Simulation summary

| Compound | Symmetry | Method | Calculated E_gap [eV] |
|---|---|---|---|
| Cu2CdGeSeS3 | Cm, #8 | r²SCAN | 0.61 |
| MgCdS2 | I41/amd | HSE06 | 1.84 |
| AgAl5Se8 | C2 | HSE06 | 2.19 |
| SrAgO2 | P4/mmm | r²SCAN | 0.00 |
| C6H4BaN2O5 | P-1, #2 | r2SCAN+rVV10 | 3.68 |
| MnGaSe3 | Cmc21 | HSE06 | 0.00 |
| BaAuScTe3 | P2_1/m, #11 | HSE06 | 0.69 |
| C24H16CoN10Se2 | P-1, #2 | HSE06 | 2.87 |
| Ru6PdP4 | P-6m2, #187 | HSE06 | 0.00 |
| Ni2GeS3 | Cc, #9 | HSE06 | 0.48 |
| NaAg(CN)2 | C2/c, #15 | r²SCAN | 2.83 |
| MnTi4N5 | I4/m, #87 | HSE06 | 0.00 |